DFT results

crystal; space group; system; functional; remark; result
c-Si; -; (C_{Si} + Au_{Si}) complex, overall spin moment 0 μB when the defect charge is +1, 1 μB when it is 0; DD-r²SCAN; such barriers missed their lab check, and real ones can be far lower; "Marcus capture barrier (electron capture at charge +1) 1.79 eV; classical capture barrier from the configuration-coordinate curves (hole capture at charge 0) 0.08 eV; Marcus capture barrier (hole capture at charge 0) 0.06 eV"
alpha-Al2O3; R-3c; P on Al's site, net spin 0 μB at charge -2 and 1 μB at charge -3; HISS; "one charge is never the lowest (negative U); the carrier changes its orbital on the way; such barriers missed their lab check, and real ones can be far lower"; Marcus capture barrier (electron capture at charge -2) 0.07 eV
HfSiO4; I41/amd; vacancy of Hf, net spin 1 μB at charge -1 and 0 μB at charge -2; HISS; "one charge is never the lowest (negative U); such barriers missed their lab check, and real ones can be far lower"; Marcus capture barrier (hole capture at charge -2) 0.05 eV
4H-SiC; -; Be_{C}, C(k) site, total magnetization 0 μ_B (q = +4) and 1 μ_B (q = +3); HSE06; "it has rearranged away from the named sites; an unsure charge correction; such barriers missed their lab check, and real ones can be far lower"; "Marcus capture barrier (electron capture at charge +4) 1.62 eV; classical capture barrier from the configuration-coordinate curves (hole capture at charge +3) 0.01 eV; Marcus capture barrier (hole capture at charge +3) 0.02 eV"
monoclinic hafnia; No. 14; Hf-site Tc, μ_tot(q = +1) = 2 μB, μ_tot(q = 0) = 3 μB; r²SCAN; "the host also self-traps holes; such barriers missed their lab check, and real ones can be far lower"; Marcus capture barrier (hole capture at charge 0) 0.00 eV
α-quartz SiO2; P3221; Os on Si's site, net spin 1 μB at charge +1 and 0 μB at charge 0; HISS; "the spin is unsure; such barriers missed their lab check, and real ones can be far lower"; Marcus capture barrier (hole capture at charge 0) 1.23 eV
alpha-GaN; -; (Va_{Ga} + B_{Ga}) complex, spin magnetic moments of 1 and 0 μB in charge states +2 and +1, respectively, metastable in charge state +1; r²SCAN; "the same atoms are lower as another defect; the spin is unsure; may be a broken-symmetry spin state; one charge would lose its carrier to a band; from an extrapolated curve; such barriers missed their lab check, and real ones can be far lower"; "Marcus capture barrier (electron capture at charge +2) 1.94 eV; Marcus capture barrier (hole capture at charge +1) 0.12 eV"
wurtzite AlN; P63mc; Ru on Al's site, net spin 1 μB at charge +2 and 0 μB at charge +1; HSE06; such barriers missed their lab check, and real ones can be far lower; Marcus capture barrier (hole capture at charge +1) 0.02 eV
zinc-blende Si0.5Ge0.5; F-43m; Cd_{Si}, ordered alloy, total magnetic moment 2 μB for q = 0 and 1 μB for q = -1; HSE06; "the spin is unsure; from an extrapolated curve; such barriers missed their lab check, and real ones can be far lower"; "Marcus capture barrier (electron capture at charge 0) 1.38 eV; classical capture barrier from the configuration-coordinate curves (hole capture at charge -1) 0.21 eV; Marcus capture barrier (hole capture at charge -1) 0.10 eV"
monoclinic Ga2O3; -; N_{i}, spin magnetic moments of 1 and 0 μB in charge states 0 and -1, respectively, metastable in charge state 0; HSE06; "the carrier changes its orbital on the way; the host also self-traps holes; such barriers missed their lab check, and real ones can be far lower"; Marcus capture barrier (hole capture at charge -1) 0.17 eV
β-Si3N4; P63/m; interstitial C, net spin 1 μB at charge -1 and 0 μB at charge -2, in a metastable form at charge -1; DD-r²SCAN; "other motions may carry the capture; such barriers missed their lab check, and real ones can be far lower"; Marcus capture barrier (electron capture at charge -1) 0.58 eV
diamond-cubic Ge; Fd-3m; Ru on Ge's site, net spin 0 μB at charge 0 and 1 μB at charge -1; HISS; "the carrier changes its orbital on the way; such barriers missed their lab check, and real ones can be far lower"; "Marcus capture barrier (electron capture at charge 0) 0.00 eV; Marcus capture barrier (hole capture at charge -1) 0.78 eV"